DFT results

At the AM05 level, Sc substituting for Nb (Sc_Nb) in L12 NbRu3 (on 1 of 8 sublattice sites) (remark: doubtful: it includes the strain energy of another functional's geometry) shows a ΔE_sub of 0.52 eV. According to MACE-MPA-0 (machine-learned potential), Zn substituting for Ni (Zn_Ni) in NiCuGa4 [Fmmm, no. 69] (on 1 of 4 sublattice sites) has a ΔE_sub of 1.30 eV. At the PET-OMAD-S (machine-learned potential) level, Ta substituting for Sc (Ta_Sc) in Sc2Pd8Te [P4/mmm, no. 123] (on 1 of 6 sublattice sites) shows a ΔE_sub of 1.11 eV. According to PET-OMat-S (machine-learned potential), Os substituting for Fe in MnFeGe [Pmmn] (1 in 8) has a ΔE_sub of 0.85 eV. According to MS0, Pb substituting for Mg (Pb_Mg) (site 2 of 6) in Mg4YCu [Cmmm, no. 65] (on 1 of 32 sublattice sites) (remark: doubtful: it includes the strain energy of another functional's geometry) has a ΔE_sub of -0.74 eV. According to PBEsol, As substituting for O (As_O) (2-fold site) in shcherbinaite (V2O5) (on 1 of 20 sublattice sites) has a ΔE_sub of 2.83 eV. At the PBEsol level, Ru substituting for W (Ru_W) in WAs2 [C2/m, no. 12] (on 1 of 12 sublattice sites) shows a ΔE_sub of -0.08 eV. At the TM level, Ag substituting for Sr (Ag_Sr) in inverse perovskite Sr3SnO (on 1 of 24 sublattice sites) (remark: doubtful: it includes the strain energy of another functional's geometry) shows a ΔE_sub of 2.02 eV. At the r2SCAN+SOC level, Sr substituting for Ca (Sr_Ca) (14-fold site) in Ca2PdAu3In2 [P3m1, no. 156] (on 1 of 8 sublattice sites) (remark: doubtful: it includes the strain energy of another functional's geometry) shows a ΔE_sub of 0.31 eV. At the r2SCAN level, Ga substituting for Te in a sheet of TeSe2 (1 in 16) shows a ΔE_sub of -0.97 eV. According to PBEsol, Bi substituting for Te (site 1 of 2) in InSbTe2 [R3m] (1 in 14) (remark: doubtful) has a ΔE_sub of 0.48 eV. At the PET-OMat-S (machine-learned potential) level, Ga substituting for Cd (Ga_Cd) (site 3 of 3) in CuCd6InO8 [P-42m, no. 111] (on 1 of 12 sublattice sites) shows a ΔE_sub of -2.03 eV. At the optPBE-vdW level, Pt substituting for Rh (Pt_Rh) in IrRhZnAl [F-43m, no. 216] (on 1 of 8 sublattice sites) (remark: doubtful) shows a ΔE_sub of -0.19 eV. At the r2SCAN level, Al substituting for Fe in Nb6FeSn [Pm-3] (1 in 4) (remark: doubtful) shows a ΔE_sub of -3.18 eV. At the r2SCAN+rVV10 level, Ge substituting for Sn in Cu2CoSnSe4 [I-42m] (1 in 4) shows a ΔE_sub of 0.36 eV. According to MACE-MPA-0 (machine-learned potential), Mn substituting for Co (Mn_Co) in RhCo8S8 [I4/mmm, no. 139] (on 1 of 16 sublattice sites) has a ΔE_sub of 0.02 eV.